First-principles data

formula; system; functional; remark; result
anatase-type TiO2 containing 1 oxygen vacancy and 2 Ti-site Al for every 8 formula units; lowest arrangement found, (001) film at 0% biaxial strain, space group P-1, the ideal anatase cell's axes a ≤ b, single domain at 0 K and fixed strain; GGA-PBEsol; "the same calculation in r2SCAN+rVV10 missed its lab check; the anatase cell is partly reconstructed"; "relative permittivity normal to the film between −1 and +1 MV/cm 19.2; induced polarization along the film normal at E = 1 MV/cm 1.61 μC/cm2; out-of-plane Wst at 1 MV/cm 0.80 J/cm³"
perovskite CaTiO3 with 1 Ga for Ti and 1 F for O in 8 formula units; lowest arrangement found, stress-free, space group P1, pseudocubic axes a ≤ b ≤ c, single domain at 0 K and fixed strain; GGA-PBEsol; "the same calculation in r2SCAN+rVV10 missed its lab check; functionals disagree on how polar it is; the cell is polar, so this may be a frozen ferroelectric's response; r2SCAN+rVV10 overestimates undoped CaTiO3's permittivity"; "differential permittivity along b averaged over fields from −1 to +1 MV/cm 135; field-induced polarization at 1 MV/cm along the b axis, for the stiffer field polarity 8.65 μC/cm2; energy storage density at 1 MV/cm along b, in the stiffer direction 3.71 J/cm³; field-induced polarization at 1 MV/cm along b in the softer sense 15.09 μC/cm2; stored energy density U under an electric field of 1 MV/cm in the more polarizable sense along b 5.95 J/cm³"
TiO2:Ga,W (rutile, 2 Ga_Ti + 1 W_Ti in 8 f.u.); lowest-energy configuration found, relaxed to zero stress, space group C2, ideal rutile axes with a ≤ b, single domain at 0 K and constant strain; GGA-PBEsol; "the same calculation in r2SCAN+rVV10 missed its lab check; functionals disagree on whether it's polar; the cell is polar, so this may be a frozen ferroelectric's response; undoped rutile TiO2 comes out much too soft"; "differential permittivity along b averaged over fields from −1 to +1 MV/cm 152; field-induced polarization at 1 MV/cm along the b axis, for the stiffer field polarity 12.50 μC/cm2; energy storage density at 1 MV/cm along b, in the stiffer direction 4.60 J/cm³; field-induced polarization at 1 MV/cm along b in the softer sense 14.16 μC/cm2; stored energy density U under an electric field of 1 MV/cm in the more polarizable sense along b 6.40 J/cm³"
BaZrO3 with the perovskite structure; (001)-oriented film under 0% biaxial strain, space group C2/m, pseudocubic axes with a ≤ b, single domain, 0 K, constant strain; LDA; "not checked against measurements; its symmetry isn't settled"; "relative permittivity normal to the film between −1 and +1 MV/cm 46.7; induced polarization along the film normal at E = 1 MV/cm 4.05 μC/cm2; out-of-plane Wst at 1 MV/cm 2.05 J/cm³"
rutile TiO2; (110) film clamped to the lattice of RuO2, space group Cmm2, the ideal rutile cell's axes a ≤ b, single domain at 0 K and fixed strain; LDA; "the same calculation in r2SCAN+rVV10 missed its lab check; the cell is polar, so this may be a frozen ferroelectric's response; undoped rutile TiO2 comes out much too soft"; "relative permittivity normal to the film between −1 and +1 MV/cm 162; induced polarization along the film normal at E = 1 MV/cm 14.25 μC/cm2; out-of-plane Wst at 1 MV/cm 7.09 J/cm³"
rutile TiO2 with 2 Al_Ti and 1 V_O per 8-f.u. cell; lowest arrangement found, (101) film strained 50% of the way to the lattice of MoO2, space group P1, the ideal rutile cell's axes, single domain at 0 K and fixed strain; GGA-PBEsol; "the same calculation in r2SCAN+rVV10 missed its lab check; the cell is polar, so this may be a frozen ferroelectric's response; undoped rutile TiO2 comes out much too soft"; "relative permittivity normal to the film between −1 and +1 MV/cm 70.1; out-of-plane ΔP at 1 MV/cm (stiffer polarity) 5.87 μC/cm2; electrostatic energy density stored at 1 MV/cm in the dielectrically stiffer direction along the film normal 2.86 J/cm³"
(110) rs-MgO/rs-BeO SL; 2 and 2 cation planes in turn, stress-free, space group P1, pseudocubic axes a ≤ b, single domain at 0 K and fixed strain; LDA; "not checked against measurements; the rock-salt cell is probably only metastable; r2SCAN+rVV10 misses the rise in permittivity seen in real (Be,Mg)O films"; "relative permittivity perpendicular to the layers, evaluated between ±1 MV/cm 7.39; induced polarization P_ind (1 MV/cm, E ⊥ layers) 0.57 μC/cm2; out-of-plane ESD at 1 MV/cm 0.28 J/cm³"
anatase TiO2 with 1 Pb for Ti and 2 F for O in 8 formula units; lowest arrangement found, stress-free, space group P-42m, the ideal anatase cell's axes a ≤ b, single domain at 0 K and fixed strain; r2SCAN+rVV10 with PBEsol's Born charges and ε∞; this method missed its lab check; "differential permittivity along b averaged over fields from −1 to +1 MV/cm 47.2; induced dielectric polarization P_ind (E ∥ b, 1 MV/cm) 4.09 μC/cm2; b-axis energy storage density (ESD) at 1 MV/cm 2.00 J/cm³"